DFT results

HSE06+D3 gives Zn2BeO3 in Cmc21 a computed minimum direct energy gap of 4.03 eV, a mass per unit volume of 5.38 g/cc and an energy above the convex hull of competing phases of 21 meV per atom.
r2SCAN+U predicts that hexagonal delafossite YCuO2 has a bulk modulus B of 126 GPa.
r2SCAN, static, by perturbation theory gives B2O3NH3 in P1 a powder-averaged static SHG coefficient of 1.09 pm/V and a largest zero-frequency second-harmonic coefficient d for co-polarized fields of 1.59 pm/V.
r²SCAN predicts that Y3Zn2Al2Si4As in R3m has a magnetic moment of 0.0 Bohr magnetons per atom.
r²SCAN predicts that YTc2 in Pnnm (no spin) has a mass per unit volume of 8.53 g/cc, an atomization energy per atom of 5.69 eV atom⁻¹ and a DOS at the Fermi level of 0.98 per eV per atom.
r²SCAN predicts that YNiBe2 in R-3m (spin-orbit: if heavy) has an ωln of 19.3 meV, a London magnetic penetration depth of the defect-free crystal (r2SCAN plus any SOC correction) of 70 nm, a ξ_clean (r²SCAN, incl. spin-orbit coupling correction, if any) of 249 nm, a r2SCAN pairing gap variation over the Fermi surface, with spin-orbit correction if any of 23 % and a λep⟨(ħω)²⟩ in r²SCAN, including any correction for spin–orbit coupling of 403 meV².
r2SCAN+rVV10 gives PoTe(11-21) surface in P3_221 a surface energy of 0.4 J m-2.
r²SCAN gives ordered Hf0.5Ti0.5N(10-10) surface in P6_3/mmc a workfunction of 2.7 eV.